Calculated properties

## Hg$_x$Zn$_{1-x}$Se (x = 0.5)/In$_x$Ga$_{1-x}$As (x = 0.4375) heterostructure, strained to InP (110)
HSE06 + spin-orbit coupling results
ΔE$_v$ (Hg$_{0.5}$Zn$_{0.5}$Se relative to In$_{0.4375}$Ga$_{0.5625}$As): -0.498 eV
calculated band gap E$_g$ of Hg$_{0.5}$Zn$_{0.5}$Se: 0.850 eV
calculated band gap E$_g$ of In$_{0.4375}$Ga$_{0.5625}$As: 0.601 eV

## In$_x$Al$_{1-x}$P (x = 0.6875)/Ge heterostructure, strained to Ge (110)
HSE06 + spin-orbit coupling results
ΔE$_v$ (In$_{0.6875}$Al$_{0.3125}$P relative to Ge): -1.06 eV
calculated band gap E$_g$ of In$_{0.6875}$Al$_{0.3125}$P: 2.00 eV
calculated band gap E$_g$ of Ge: 0.716 eV

## β-Al0.5In0.25Ga1.25O3/β-Al1.25In0.5Ga0.25O3 on β-Al1.25In0.5Ga0.25O3(010)
a dielectric-dependent hybrid + spin-orbit coupling results
remark: this method failed a lab check: barrier for holes
ΔE$_v$ (β-Al$_{0.5}$In$_{0.25}$Ga$_{1.25}$O$_3$ relative to β-Al$_{1.25}$In$_{0.5}$Ga$_{0.25}$O$_3$): 0.257 eV

## GaAs/Zn$_{0.75}$Cd$_{0.25}$S$_{0.4375}$Se$_{0.5625}$ heterostructure, strained to GaAs (110)
HSE06 + spin-orbit coupling results
ΔE$_v$ (GaAs relative to Zn$_{0.75}$Cd$_{0.25}$S$_{0.4375}$Se$_{0.5625}$): 1.13 eV
calculated band gap E$_g$ of GaAs: 1.30 eV
calculated band gap E$_g$ of Zn$_{0.75}$Cd$_{0.25}$S$_{0.4375}$Se$_{0.5625}$: 2.31 eV

## ZnTe/In$_x$Al$_{1-x}$P (x = 0.875) heterostructure, strained to InAs$_{0.3125}$P$_{0.6875}$ (110)
HSE06 + spin-orbit coupling results
ΔE$_v$ (ZnTe relative to In$_{0.875}$Al$_{0.125}$P): 0.470 eV
calculated band gap E$_g$ of ZnTe: 2.01 eV
calculated band gap E$_g$ of In$_{0.875}$Al$_{0.125}$P: 1.36 eV

## β-Al$_{0.5}$In$_{0.25}$Ga$_{1.25}$O$_3$/β-(Al$_x$Ga$_{1-x}$)$_2$O$_3$ (x = 0.75) heterostructure, strained to β-Al$_{0.75}$Ga$_{1.25}$O$_3$ (010)
a dielectric-dependent hybrid + spin-orbit coupling results
remark: this method failed a lab check: barrier for holes
ΔE$_v$ (β-Al$_{0.5}$In$_{0.25}$Ga$_{1.25}$O$_3$ relative to β-Al$_{1.5}$Ga$_{0.5}$O$_3$): 0.276 eV

## β-Al$_{0.5}$In$_{0.25}$Ga$_{1.25}$O$_3$/β-Al$_{1.5}$In$_{0.25}$Ga$_{0.25}$O$_3$ heterostructure, strained to β-AlGaO$_3$ (010)
a dielectric-dependent hybrid + spin-orbit coupling results
remark: this method failed a lab check: barrier for holes
ΔE$_v$ (β-Al$_{0.5}$In$_{0.25}$Ga$_{1.25}$O$_3$ relative to β-Al$_{1.5}$In$_{0.25}$Ga$_{0.25}$O$_3$): 0.341 eV

## β-(In$_x$Ga$_{1-x}$)$_2$O$_3$ (x = 0.25)/β-Ga$_2$O$_3$ heterostructure, strained to β-In$_{0.25}$Ga$_{1.75}$O$_3$ (010)
a dielectric-dependent hybrid + spin-orbit coupling results
remark: this method failed a lab check: barrier for holes
ΔE$_v$ (β-In$_{0.5}$Ga$_{1.5}$O$_3$ relative to β-Ga$_2$O$_3$): 0.00959 eV

## BiGaO$_3$/NaSbO$_3$ heterostructure, strained to CaTiO$_3$ (001)
a dielectric-dependent hybrid + spin-orbit coupling results
ΔE$_v$ (BiGaO$_3$ relative to NaSbO$_3$): 1.91 eV
calculated band gap E$_g$ of BiGaO$_3$: 3.41 eV
calculated band gap E$_g$ of NaSbO$_3$: 3.94 eV

## BiAlxGa1−xO3 (x = 0.25)/KTaxNb1−xO3 (x = 0.75), coherently strained to (001)-oriented SrTiO3
a dielectric-dependent hybrid + spin-orbit coupling results
ΔE$_v$ (BiAl$_{0.25}$Ga$_{0.75}$O$_3$ relative to KTa$_{0.75}$Nb$_{0.25}$O$_3$): 0.907 eV
calculated band gap E$_g$ of BiAl$_{0.25}$Ga$_{0.75}$O$_3$: 3.01 eV
calculated band gap E$_g$ of KTa$_{0.75}$Nb$_{0.25}$O$_3$: 3.55 eV

## β-Ga$_2$O$_3$/β-Al$_{1.25}$In$_{0.25}$Ga$_{0.5}$O$_3$ heterostructure, strained to β-Ga$_2$O$_3$ (010)
a dielectric-dependent hybrid + spin-orbit coupling results
remark: this method failed a lab check: barrier for holes
ΔE$_v$ (β-Ga$_2$O$_3$ relative to β-Al$_{1.25}$In$_{0.25}$Ga$_{0.5}$O$_3$): 0.127 eV

## β-Al$_{0.25}$In$_{0.25}$Ga$_{1.5}$O$_3$/β-AlIn$_x$Ga$_{1-x}$O$_3$ (x = 0.25) heterostructure, strained to β-Ga$_2$O$_3$ (010)
a dielectric-dependent hybrid + spin-orbit coupling results
remark: this method failed a lab check: barrier for holes
ΔE$_v$ (β-Al$_{0.25}$In$_{0.25}$Ga$_{1.5}$O$_3$ relative to β-AlIn$_{0.25}$Ga$_{0.75}$O$_3$): 0.0948 eV